{"compound": "cesium lead bismuth chloride (CsPbBiCl6)", "space_group": "P312", "method": "LDA", "remark": "doubtful: it relaxed to a cell whose proportions differ from the given one's by over 8%", "shear modulus (Hill average) [GPa]": 2.55, "Young's modulus (Hill average) [GPa]": 7.16, "elastic constant C11 [GPa]": 25.05, "elastic constant C12 [GPa]": 21.81, "elastic constant C13 [GPa]": 9.60}
{"compound": "B8As7P", "space_group": "P3m1", "method": "r²SCAN", "energy of formation [eV/atom]": -0.14}
{"compound": "strontium platinum zinc silicide (SrPtZnSi2)", "space_group": "F222", "method": "PET-OMat-S (machine-learned potential)", "volume [Å³/atom]": 18.6}
{"compound": "rubidium vanadium telluride (RbVTe3)", "space_group": "C2221", "method": "PBEsol", "energy of formation [eV/atom]": -0.53}
{"compound": "Mg2Hg2Se3Te", "space_group": "R3m", "system": "+2% biaxial strain in the (11-20) plane", "method": "vdW-DF3-opt2", "energy relative to the unstrained cell [meV/atom]": 4.719, "mean in-plane stress, positive in tension [GPa]": 1.293}
{"compound": "Sr2GeSiN4", "space_group": "I-4", "method": "BLYP+D3(BJ)", "remark": "doubtful: it includes the strain energy of another functional's geometry", "energy of formation [eV/atom]": -1.27}
{"compound": "strontium magnesium silver silicide (SrMgAg2Si2)", "space_group": "P-3m1", "method": "PBEsol", "elastic constant C33 [GPa]": 89.58, "elastic constant C44 [GPa]": 30.40, "Drude plasma energy (mean over directions) [eV]": 4.757, "Drude plasma energy (in the basal plane) [eV]": 4.998, "Drude plasma energy (along c) [eV]": 4.234, "resistivity times mean free path, ρλ (mean over directions) [10⁻¹⁶ Ω m²]": 15.15}
{"compound": "intermetallic MgIn2", "space_group": "C2/c", "method": "PBEsol", "volume [Å³/atom]": 23.7}
{"compound": "Ta3Pd2", "space_group": "I4/mmm", "method": "PBEsol", "phonon-limited resistivity at 300 K [μΩ cm]": 19.5}
{"compound": "chalcopyrite CuGaS2", "space_group": "I-42d", "method": "r²SCAN", "remark": "doubtful: two programs disagree under PBEsol", "density [g/cm³]": 4.407, "mean distance from Ga to its 4 nearest neighbours [Å]": 2.294, "experiment": "density 4.35 g/cm³ (chalcopyrite)"}
{"compound": "dysprosium ruthenium phosphide (DyRu2P2)", "space_group": "I4/mmm", "method": "PBEsol+SOC", "net moment [μB/atom]": 0.92}
{"compound": "LaW2Si2C", "space_group": "P4/mmm", "method": "PBEsol", "resistivity times mean free path, ρλ (in the basal plane) [10⁻¹⁶ Ω m²]": 14.49, "resistivity times mean free path, ρλ (along c) [10⁻¹⁶ Ω m²]": 17.74, "Poisson's ratio (Hill average)": 0.239, "longitudinal speed of sound in a polycrystal [km/s]": 5.972, "transverse speed of sound in a polycrystal [km/s]": 3.496, "elastic Debye temperature [K]": 457.6}
{"compound": "zinc tin sulfide (Zn2SnS4)", "space_group": "I-4", "method": "PBEsol", "volume [Å³/atom]": 21.7}
{"compound": "intermetallic Ti3Au", "space_group": "P4/mmm", "system": "on the lattice of Ti3Cu", "method": "r²SCAN", "remark": "without LO-TO splitting", "top optical phonon [cm-1]": 321}
{"compound": "ZnHg2SSe2", "space_group": "Cmc21", "method": "PBEsol", "lowest optical phonon at the zone centre (negative if imaginary) [cm⁻¹]": 25.01, "mean lattice thermal conductivity at 300 K [W/(m K)]": 1.133, "mean lattice thermal conductivity at 300 K with a single isotope of each element [W/(m K)]": 1.139}
{"compound": "BaLaNO", "space_group": "R3m", "system": "+1.5% biaxial strain in the (10-10) plane, other dimensions held", "method": "r²SCAN", "remark": "without LO-TO splitting", "top optical phonon [cm-1]": 438}